Formula	Symmetry	System	Method	Result
epsilon-dititanium nitride	P4_2/mnm	-	PBEsol+DMFT	largest lasting moment of a d shell in the paramagnet 0.105 μB; largest instantaneous moment of a d shell 1.562 μB; mass enhancement of the quasiparticles 1.185
C14H8Fe2N6O4S4	P-1	at 2 GPa	PBEsol+DMFT	largest lasting moment of a d shell in the paramagnet 1.242 μB; largest instantaneous moment of a d shell 2.022 μB
Ti4Nb4W4CoCu3	P-43m	-	PBEsol+DMFT	largest lasting moment of a d shell in the paramagnet 0.642 μB; largest instantaneous moment of a d shell 1.744 μB; mass enhancement of the quasiparticles 1.231
Cr2CN	Pmma	-	PBEsol+DMFT	largest lasting moment of a d shell in the paramagnet 0.252 μB; largest instantaneous moment of a d shell 1.878 μB; mass enhancement of the quasiparticles 1.355
MnPt2PdCo2	P4mm	-	PBEsol+DMFT	largest lasting moment of a d shell in the paramagnet 3.397 μB; largest instantaneous moment of a d shell 3.595 μB
BaLaFeTaO6	I-4	-	PBEsol+DMFT	largest lasting moment of a d shell in the paramagnet 3.811 μB; largest instantaneous moment of a d shell 3.841 μB
TiGe2O6	P-31m	on the lattice of ZrGe2O6	PBEsol+DMFT	largest lasting moment of a d shell in the paramagnet 0.023 μB; largest instantaneous moment of a d shell 1.117 μB
CrHf2NbN4	I-4m2	on the lattice of CrTi2NbN4	PBEsol+DMFT	largest lasting moment of a d shell in the paramagnet 2.278 μB; largest instantaneous moment of a d shell 2.706 μB
Pb2RuBiO6	Fm-3m	-	PBEsol+DMFT	largest lasting moment of a d shell in the paramagnet 2.406 μB; largest instantaneous moment of a d shell 2.721 μB
C32H22CuN8O4S4	P1	-	PBEsol+DMFT	largest lasting moment of a d shell in the paramagnet 0.087 μB; largest instantaneous moment of a d shell 0.372 μB; mass enhancement of the quasiparticles 1.038
Zr2V2C3N	R-3m	-	PBEsol+DMFT	largest lasting moment of a d shell in the paramagnet 0.158 μB; largest instantaneous moment of a d shell 1.760 μB; mass enhancement of the quasiparticles 1.227
antiperovskite FeCo3N	-	+2.4% uniaxial strain along [110]	PBEsol+DMFT	largest lasting moment of a d shell in the paramagnet 2.821 μB; largest instantaneous moment of a d shell 2.941 μB